Formula & Space group & Functional & Remark & ω$_{max}$(Γ) [cm-1] \\
\hline
CoCu5Sn6 & R-3 & PET-OMat-S (machine-learned potential) & without LO-TO splitting & 222 \\
In$_2$Al$_3$P$_3$As$_2$ & Imm2 & DFT (PBEsol) & without LO-TO splitting & 425 \\
PdCuZnAl & F$\bar{4}$3m & PET-OMat-S (machine-learned potential) & without LO-TO splitting & 252 \\
SrRhZn & Pnma & DFT (PBEsol) & without LO-TO splitting & 180 \\
Cd$_4$FeOSe$_4$ & I$\bar{4}$ & CHGNet 0.3.0 (machine-learned potential) & without LO-TO splitting & 381 \\
CoCuIn$_3$ & P3m1 & DFT (PBEsol) & without LO-TO splitting & 210 \\
Nb$_{11}$W & Immm & PET-OMat-S (machine-learned potential) & without LO-TO splitting & 199 \\
VMo$_2$C$_2$ & R$\bar{3}$m & DFT (PBEsol) & without LO-TO splitting & 707 \\
SrMg$_2$H$_6$ & P$\bar{3}$1m & PET-OMat-S+D3(BJ) (machine-learned potential) & without LO-TO splitting & 1345 \\
Zr$_5$AgIn$_4$ & P4/mmm & DFT (PBEsol) & without LO-TO splitting & 194 \\
IrPt$_4$Pd$_3$ & I4/mmm & PET-OMat-S (machine-learned potential) & without LO-TO splitting & 202 \\
La4InGa2 & R-3m & PET-OMat-S (machine-learned potential) & without LO-TO splitting & 136 \\